Computed values

[PBEsol] TiMoP2 in Imm2 (remark: without LO-TO splitting): highest-frequency Γ mode without LO–TO splitting = 423 1/cm
[LDA] CrCS in No. 31 (remark: without LO-TO splitting): highest-frequency Γ mode without LO–TO splitting = 852 1/cm
[MACE-MPA-0 (machine-learned potential)] La2AgCuSi2 in P-6m2 (remark: without LO-TO splitting): highest-frequency Γ mode without LO–TO splitting = 261 1/cm
[MACE-MPA-0 (machine-learned potential)] PtNiGeSi in No. 26 (remark: without LO-TO splitting): highest-frequency Γ mode without LO–TO splitting = 315 1/cm
[PBEsol] HfTi2N3 in P-3m1 (remark: without LO-TO splitting): highest-frequency Γ mode without LO–TO splitting = 579 1/cm
[PET-OMat-S (machine-learned potential)] KCoMnAs₂ in No. 119 (remark: without LO-TO splitting): highest-frequency Γ mode without LO–TO splitting = 290 1/cm
[optB88-vdW] Hf₂SnS₆ in No. 12 (remark: without LO-TO splitting): highest-frequency Γ mode without LO–TO splitting = 325 1/cm
[MACE-MPA-0 (machine-learned potential)] Cu₂Ni₃Sn₂ in No. 12 (remark: without LO-TO splitting): highest-frequency Γ mode without LO–TO splitting = 232 1/cm
[PBEsol] VNiSi in No. 216 (remark: without LO-TO splitting): highest-frequency Γ mode without LO–TO splitting = 337 1/cm
[PET-OMat-S (machine-learned potential)] Co₂PtCu in No. 47 (remark: without LO-TO splitting): highest-frequency Γ mode without LO–TO splitting = 245 1/cm
[PBE] Ta₂NbC₃ in No. 139 (remark: without LO-TO splitting): highest-frequency Γ mode without LO–TO splitting = 613 1/cm
[PET-OMat-S (machine-learned potential)] ZnAl3C3 in R3m (remark: without LO-TO splitting): highest-frequency Γ mode without LO–TO splitting = 701 1/cm